DFT results

Compound & Space group & Method & Density of states within about 0.2 eV of the Fermi level [states/eV per atom] & Mean Fermi velocity [10⁵ m/s] & Spin polarisation near the Fermi level [%] & Largest spin moment on one atom [μB] \\
\hline
Cu3Co & P4/mmm & vdW-DF-C09 & 0.872 & 2.963 & -62.87 & 1.334 \\